The Hf_Al–Mg_Al pair in theta-alumina (C2/m, No. 12) (charge +1, spin 1/2, on the Al site with 6 O at a mean 1.93 Å and the Al site with 6 O at a mean 1.93 Å, about C1 symmetry, nucleus: Hf with 6 O at 1.96 to 2.16 Å, part of the defect, 4.69 Å from the atom with the most spin) was studied in HSE06 (remark: HSE06, which gave the structure, may spread the hole too far), where its net spin on the atom (in its Voronoi cell) equals 0.000 electrons.
Within r2SCAN, N on O's site in rutile GeO2 (P42/mnm) (charge -1, C2v symmetry, atom: the defect's N, with 3 Ge as neighbours) is found to have a single-atom (Einstein) wavenumber (stiffest axis, with all other atoms held) of 945 cm-1, a single-atom (Einstein) wavenumber (middle axis, with all other atoms held) of 791 cm-1 and a single-atom (Einstein) wavenumber (softest axis, with all other atoms held) of 377 cm-1.
Within r²SCAN+rVV10 on rev-vdW-DF2 geometries, an ordered monolayer of the alkene C14H28 (Ge-H* + R-CH=CH2 → Ge-CH2CH2R*, R = dodecyl) on (111) face of Ge with one Ge–H bond per top-layer atom (remark: not checked against measurements; a small difference, which magnifies errors) is found to have a reaction energy per added molecule (on going from 3.61 to 4.81 per nm², negative if favourable) of -2.6 eV.
Within PBEsol (partly with r²SCAN force constants) + T-matrix and Boltzmann transport, Znᵢ in cubic boron nitride (defect conc. 1E20/cm³, charge 0) (remark: the same calculation in r2SCAN missed its lab check; from a small supercell, whose images affect the defect strongly) is found to have a lattice thermal conductivity at 300 K (with only the defect's force-constant change, as if it had no mass) of 248 W/(m K).
decomposition of Al(C₂H₅)Cl* to AlCl* + C₂H₅* on D0₂₃-structured (I4/mmm) ZrAl₃(110) with Al termination was studied in r²SCAN+rVV10//rev-vdW-DF2 (remark: the same calculation in rev-vdW-DF2 missed its lab check), where its activation barrier from the adsorbed reactant equals 0.37 eV.
The Ge_Zr–Si_Zr pair in monoclinic zirconia (P2₁/c, No. 14) (most favourable atomic arrangement for each defect charge) was studied in HSE06 (remark: its two charges lie on unlike sites or axes; not checked against measurements), where its transition level above the valence band top at a hydrostatic volume change of -1.5% (0/-2) equals 3.919 eV, its transition level above the valence band top at a hydrostatic volume change of +1.5% (0/-2) equals 3.614 eV, its transition level above the valence band top at -2% biaxial strain in the (001) plane (0/-2) equals 4.104 eV, its transition level above the valence band top at +2% biaxial strain in the (001) plane (0/-2) equals 3.488 eV, its transition level above the valence band top at -1% strain under uniaxial stress along [100] (0/-2) equals 3.818 eV and its transition level above the valence band top at +1% strain under uniaxial stress along [100] (0/-2) equals 3.696 eV.
an extra H atom in amorphous W2C (mean over cells, most stable site half filled in equilibrium with ideal H2 gas) was studied in PBEsol on rescaled r²SCAN geometries (remark: not checked against measurements; a learned potential made the glass), where its log10 of the gas pressure in bar (25 °C) equals -1.2, its log10 of the gas pressure in bar (100 °C) equals 0.4 and its log10 of the gas pressure in bar (400 °C) equals 3.3.
A freestanding nanowire (growth direction [110], diameter 1.54 nm) of tantalum (Ta) (Im3̄m, No. 229) (48 atoms/cell) was studied in PBEsol on rescaled r²SCAN geometries (remark: functionals differ widely on its moments), where its density of states at the Fermi level equals 1.42 states/(eV atom).
Within r²SCAN+rVV10, TiO₂ in the rutile structure with Ti partially replaced by Sc and W (2 and 1, respectively, in 16 formula units) (lowest-energy arrangement identified, zero stress, space group Cm (No. 8)) (remark: not checked against measurements; the rutile cell can't hold a distortion that may lower it) is found to have a mean bond length of Ti of 1.954 Å, a shortest bond of Ti of 1.812 Å, an effective coordination number of Ti of 5.9, a largest displacement of Ti from its ideal site of 0.12 Å, a mean bond length of W of 1.911 Å and a shortest bond of W of 1.896 Å.
Within ωB97M-V//ωB97X-D3(BJ), the homogeneous gas-phase addition reaction Ta((CH₃)₃CN)(N(CH₃)₂)3 + SiH₂Cl₂ → Ta(SiH₂ClNC(CH₃)₃)(N(CH₃)₂)3Cl is found to have a Eckart tunneling factor at the highest transition state (100 °C) of 1, a Eckart tunneling factor at the highest transition state (200 °C) of 1, a Eckart tunneling factor at the highest transition state (300 °C) of 1 and a Eckart tunneling factor at the highest transition state (400 °C) of 1.
Within dielectric-dependent range-separated hybrid r²SCAN, Mo-site Bi in free-standing 2H-MoSe₂ single layer (remark: a charge is only barely stable) is found to have a highest stable charge of 1 e and a lowest stable charge of -2 e.
Within r²SCAN+rVV10, the reaction O-H* + ZrCp(NMe2)3 → O-Zr(C5H5)(NMe2)2* + HNMe2 (first ligand exchange) on Si(100)-(2×1) fully terminated by H–Si–Si–OH dimers, all oriented the same way along the row (calculated in a cell of 1.18 square nanometers) (remark: the saddle may be that of another motion) is found to have a zero-point correction to the activation barrier (from an intermediate) of 0.01 eV and a zero-point correction to the transition-state energy (relative to the separated reactants) of 0.09 eV.
Within binary-encounter-Bethe (BEB) theory on G0W0 levels//ωB97X-D3(BJ), gaseous NbOF (name: fluorooxoniobium) (remark: not checked against measurements) is found to have a peak total electron-impact ionization cross section of 8.07 Å² and an electron energy at the peak of the ionization cross section of 86 eV.
layered hexagonal (held flat) Zn0.67Mg0.33O with Si on 2.08% of the cation sites and compensating vacancies on 2.08% of the cation sites (stress-free, one quasi-random Zn30Mg16SiO48 cell) was studied in r2SCAN (remark: not checked against measurements), where its lattice constant a equals 3.450 Å and its lattice constant c equals 4.326 Å.
Re_Zr in HZO (HfZrO₄) (P2₁, No. 4) (chemically ordered alloy) was studied in r2SCAN, where its Bader charge of the Re atom (defect charge -3) equals 1.00 e and its Bader charge of the Re atom (defect charge -5) equals 0.45 e.
Within optB86b-vdW on r²SCAN geometries, vacancy-mediated migration of magnesium in tantalum diboride (TaB₂) (P6/mmm, No. 191) (substitutional on the Ta site, paired with V_Ta) (remark: not checked against measurements; a structure wasn't relaxed in its final electronic state; activation energies built on it missed their lab check) is found to have a migration barrier (within the (001) plane) of 6.38 eV, a upper bound on the migration barrier (in all three dimensions) of 8.55 eV and a top of the highest hop in which the guest moves (above the lowest guest-vacancy pair) of 2.88 eV.
Within r2SCAN, a Zn atom (bonded to 4 O; 3.05 Å from the defect) at interstitial H (charge +1; as a hydroxyl; nearest metals Zn at 2.4 Å, Zn at 2.4 Å, Zn at 2.6 Å, Zn at 2.6 Å and In at 2.6 Å) in amorphous indium-zinc oxide (1:3 In:Zn) (remark: not checked against measurements; a learned potential made the glass; without the cell's charged background, about 0.2 eV higher per unit of positive charge; with the core hole its sign may differ) is found to have an initial-state Zn 1s binding-energy shift (relative to its element's mean in the defect-free film) of 0.14 eV and an initial-state Zn 1s binding-energy shift (relative to the same atom without the defect) of 0.04 eV.
Within HSE06, Cd on Ga's site in β-Ga2O3 (C2/m) (charge 0, spin 1/2, on the Ga site with 6 O at a mean 2.00 Å, about C1 symmetry, nucleus: O with 3 Ga at 1.85 to 2.05 Å and 1 Cd at 2.21 Å, 3.07 Å from the atom with the most spin) is found to have a principal ¹⁷O hyperfine value (smallest in size) of 3.13 MHz, a principal ¹⁷O hyperfine value (middle in size) of 3.25 MHz, a principal ¹⁷O hyperfine value (largest in size) of -21.5 MHz and a core-polarization part of the isotropic ¹⁷O hyperfine coupling of 6.93 MHz.
Cleavage fracture along a (111) sheet of B_i defects in aluminum (Al) (Fm3̄m, No. 225) (Γ_B = 3.63 nm⁻² (1 per 4 primitive 2D cells), cell charge q = 0, cleaved between atomic planes spaced by 2.30 Å) was studied in RPBE on rescaled r²SCAN geometries (remark: not checked against measurements), where its change in the rigid work of separation per B atom (from the pure crystal's) equals 0.87 eV, its peak traction (in rigid separation, estimated at r2SCAN's peak opening) equals 14.1 GPa and its relative change in the peak traction (from the pure crystal's, estimated at r2SCAN's peak opening) equals 30.2 %.
The etch step H(g) → H (on its neighbour Si), with the surface's Ge-Si parted (the first reaction of H• near the Ge-Si back bond of (*Si)2GeF2; once the site has reacted with 1 F2) on Si₀.₅Ge₀.₅(100)(2×1) with one F per dimer atom (near the site: one Si atom starts bonded to Si at 2.35, Ge at 2.39, Ge at 2.39, Ge at 2.40 Å, 1.22 nm² cell) was studied in rev-vdW-DF2//r²SCAN+rVV10 (remark: not checked against measurements; one random arrangement of the alloy), where its reaction energy (from the separated reactants to the product) equals -1.22 eV.
Gd on Zn's site in ZnInGaO4 (R3m) (ordered model, charge +1, no free-carrier scattering, 1e20 defects/cm³, 300 K, relaxation-time approximation) was studied in r²SCAN + T-matrix and Boltzmann transport (remark: this method missed its lab check on dopants that give free carriers; the defect's scattering is probably a little low; the real, disordered material conducts heat much less well), where its phonon frequency (below which 50% of the heat is carried) equals 1.3 THz and its phonon mean free path (below which 50% of the heat is carried) equals 140 nm.
A Si atom (in C4H13N2Si; bonded to H and 2 N, and to Ti of the surface) of the adsorbed product of the step SiH(NMe2)3 → SiH(NMe2)2* + NMe2* on clean TiN(100) (θ = 0.86 nm⁻²) was studied in PBEsol ΔSCF on r²SCAN+rVV10 geometries (remark: not checked against measurements; the program warned about the relaxation's electronic state; the product may have lower forms; the hole is probably overscreened in this small cell), where its core-level Si 2p3/2 binding-energy shift (relative to Si bonded to H and 3 N in gaseous SiH(NMe2)3, after adding the adsorbate-free surface's work function) equals -2.96 eV.
Within PBEsol ΔSCF on r²SCAN+rVV10 geometries, a surface Zn atom (bonded to 3 O, and to Si of the adsorbate; 0.3 Å above the adsorbate-free surface's top heavy atom) beside the adsorbed product of the step Si2Cl6 → SiCl3* + SiCl3* (SiCl3 = trichlorosilyl) on ZnO(101̄0) (wurtzite, clean surface) (θ = 0.75 nm⁻²) (remark: its lab check passed, but had no case like this; the product may have lower forms) is found to have a core-level Zn 2p3/2 binding-energy shift (relative to the substrate's own line) of 0.77 eV.
Rh on Ti's site in rutile TiO2 (P42/mnm) (net spin 3 μB at charge +2 and 2 μB at charge +1) was studied in r2SCAN (remark: depends on the cell's size; the host also self-traps holes; from an extrapolated curve; such barriers missed their lab check, and real ones can be far lower), where its classical capture barrier from the configuration-coordinate curves (hole capture at charge +1) equals 0.16 eV and its Marcus capture barrier (hole capture at charge +1) equals 0.16 eV.
the gas-phase reaction Ta(CH₃)₂Cl₂F + HF → Ta(CH₃)Cl₂F₂ + CH₄ was studied in ωB97X-D3(BJ), where its activation entropy at 298 K and 1 bar (from separated reactants, singlet path) equals -147.2 J/(mol K) and its zero-point contribution to the activation enthalpy (from separated reactants, singlet path) equals 1.6 kJ/mol.
Within r²SCAN+rVV10 with HSE06 band edges, C on Pb's site in rock-salt PbSe (Fm-3m) (in the growth that favours it most, with chemical potentials relative to the elements of 0 eV for C and -1.33 eV for Pb) (remark: not checked against measurements) is found to have a formation energy with Fermi level at valence band top (charge +2) of 3.44 eV and a formation energy with Fermi level in mid gap of 4.16 eV.
Within rev-vdW-DF2, Pd_3 cluster on α-cristobalite SiO₂(101) functionalized with F at 4.9 per nm² (most stable cluster geometry obtained, surface reaction not included) (remark: the same calculation in r2SCAN+rVV10 missed its lab check; an atom lies within the surface) is found to have a binding energy per atom against isolated adatoms (positive if bound) of 0.88 eV and an energy to detach one atom as an isolated adatom of 1.82 eV.
the gas-phase dissociation PtCl2(tmeda) → PtCl2 + tmeda (tmeda: tetramethylethylenediamine) was studied in r²SCAN-D4//ωB97X-D3(BJ) (remark: not checked against measurements), where its bond dissociation energy at 0 K equals 3.10 eV.
The Li_Ga–Sn_Ga pair in wurtzite gallium nitride (P6₃mc, No. 186) (charge 0, spin 1/2, about C1 symmetry, nucleus: N with 3 Ga at 1.94 to 1.95 Å and 1 Li at 2.34 Å, with the most spin) was studied in HSE06, where its net p spin on the atom (in its PAW sphere) equals 0.520 electrons.
Within PBEsol at r²SCAN's lattice, the B_Al–Y_Al pair in wurtzite aluminum nitride (P6₃mc, No. 186) (charge -1, Cs symmetry, local vibrational mode: the highest of 3, mainly a stretch of N-B) is found to have a harmonic wavenumber of 990 cm-1.
One impact of a neutral 25 eV Kr atom on clean Mo(110) surface (incidence along the surface normal, lateral distance 0.87 Å to an Mo at the top and 0.84 Å to an Mo 2.1 Å below the top, slab temperature 0 K, at peak projectile force) was studied in r²SCAN+rVV10 on r²SCAN geometries (remark: not checked against measurements; one trajectory, not a mean), where its potential energy (relative to the slab at rest and the projectile far away) equals 12.10 eV.
A Ga atom (with a share of the trapped electrons; neighbours O at 1.85, 1.91 and 1.97 Å; nearest metal Zn at 2.51 Å; 4.21 Å from the defect) at interstitial H (charge -1; as a hydroxyl; nearest metals Ga at 2.4 Å, Ga at 2.6 Å, Zn at 2.6 Å, Ga at 2.7 Å and Zn at 2.9 Å) in amorphous Ga-Zn oxide (Ga:Zn = 5:1) was studied in r²SCAN ΔSCF (remark: not checked against measurements; a learned potential made the glass; metals trap two of the electrons; includes a lasting rearrangement of the glass; without the cell's charged background, about 0.2 eV higher per unit of positive charge), where its core-level Ga 2p binding-energy shift (relative to its element's mean in the defect-free film) equals -0.22 eV.